First-principles data

- HfTaNbC3 [P3m1], neutral C vacancy (next to 3 Hf and 3 Ta), 24-atom cell: LAK density of states within about 0.4 eV of the Fermi level 0.292 states/eV per atom
- CoSnO3 (cobalt metastannate) [R-3, no. 148]: PBE+rVV10L (remark: doubtful) density of states within about 0.4 eV of the Fermi level 0.374 states/eV per atom, spin polarisation near the Fermi level -97.82 %
- ordered Zr0.8Ti0.2N [R-3m, no. 166]: GGA-PBEsol density of states within about 0.4 eV of the Fermi level 0.342 states/eV per atom
- W3TaS6Te2 [P3m1, no. 156]: r2SCAN+D3(BJ) (remark: doubtful) density of states within about 0.4 eV of the Fermi level 0.255 states/eV per atom
- chromium iron nitride (CrFeN2) [P3m1, no. 156], S(N) (next to 1 Cr and 3 Fe), 25% S substitution: WC density of states within about 0.4 eV of the Fermi level 0.741 states/eV per atom, spin polarisation near the Fermi level -9.04 %, net spin moment of the cell 3.158 μB, largest spin moment on one atom 0.967 μB
- LiRh2Si2 [P4/mbm], Ge substituting for Si, 1 in 12: r2SCAN meta-GGA density of states within about 0.4 eV of the Fermi level 0.239 states/eV per atom
- PdAsSe [P2_13, no. 198]: r2SCAN meta-GGA density of states within about 0.4 eV of the Fermi level 0.427 states/eV per atom
- hafnium indium nitride (Hf3InN4) [Pm-3m, no. 221], Va(In)^{×}, 32-atom supercell: GGA-PBEsol density of states within about 0.4 eV of the Fermi level 0.195 states/eV per atom
- Ga4P3N [P-43m, no. 215], Cu(i)^{×}, 32-atom supercell: GGA-PBE density of states within about 0.4 eV of the Fermi level 0.085 states/eV per atom
- rubidium cadmium mercury arsenide (RbCd2Hg2As3) [P-4m2, no. 115]: GGA-PBE density of states within about 0.4 eV of the Fermi level 0.346 states/eV per atom
- intermetallic Ir7Pt [Cmmm, no. 65], Pd(Pt), 1/4 substitution: GGA-PBEsol density of states within about 0.4 eV of the Fermi level 1.022 states/eV per atom
- intermetallic Fe5Co2Ni3 [P4/mmm, no. 123], Zn(Fe) (next to 8 Co and 4 Fe), 20% Zn substitution: AM05 density of states within about 0.4 eV of the Fermi level 1.071 states/eV per atom, spin polarisation near the Fermi level -27.44 %, net spin moment of the cell 14.19 μB, largest spin moment on one atom 2.603 μB
- intermetallic Pd7Ga3 [C2/m, no. 12]: optB86b-vdW density of states within about 0.4 eV of the Fermi level 0.326 states/eV per atom
- cadmium tin oxide (CdSn5O6) [Pm, no. 6], N(O) (site 3 of 6), 8.33% N substitution: r2SCAN+rVV10 density of states within about 0.4 eV of the Fermi level 0.109 states/eV per atom
- intermetallic Fe3CoNi8 [Cmmm, no. 65], Va(Ni)^{×} (site 1 of 3), 24-atom supercell: r2SCAN meta-GGA density of states within about 0.4 eV of the Fermi level 0.564 states/eV per atom, spin polarisation near the Fermi level -49.85 %, net spin moment of the cell 32.28 μB, largest spin moment on one atom 3.187 μB
- Si2GeC [P-4m2, no. 115], C(Si)^{×}, 32-atom supercell: GGA-PBEsol density of states within about 0.4 eV of the Fermi level 0.219 states/eV per atom
- tantalum molybdenum selenide (TaMoSe4), isolated sheet: GGA-PBEsol (remark: doubtful) density of states within about 0.4 eV of the Fermi level 0.522 states/eV per atom
- Ta5NbN6 [P-62m], C substituting for N (next to 1 Nb and 4 Ta), 16.7% C: r2SCAN meta-GGA density of states within about 0.4 eV of the Fermi level 0.122 states/eV per atom
- intermetallic BaAl4 [I4/mmm, no. 139]: rSCAN density of states within about 0.4 eV of the Fermi level 0.241 states/eV per atom
- tantalum lead sulfide (TaPbS2) [P6_3/mmc, no. 194], O(S), 6.25% O substitution: r2SCAN+rVV10 density of states within about 0.4 eV of the Fermi level 0.265 states/eV per atom
- tungsten tantalum telluride (WTaTe4) [P-6m2, no. 187]: GGA-PBE density of states within about 0.4 eV of the Fermi level 0.433 states/eV per atom
- intermetallic Fe7Ru [Im-3m, no. 229], Va(Fe)^{×} (next to 8 Fe), 32-atom supercell: GGA-PBEsol density of states within about 0.4 eV of the Fermi level 1.043 states/eV per atom, spin polarisation near the Fermi level 22.75 %, net spin moment of the cell 64.45 μB, largest spin moment on one atom 2.398 μB
- strontium calcium iridium oxide (SrCaIr3O8) [R3m, no. 160]: LAK (remark: doubtful: the average over energy may be far from the value at the Fermi level itself, and can even change the other way) density of states within about 0.4 eV of the Fermi level 0.437 states/eV per atom
- intermetallic AgCuIn4 [I422, no. 97], Mg(Ag), 1/4 substitution: PW91 density of states within about 0.4 eV of the Fermi level 0.385 states/eV per atom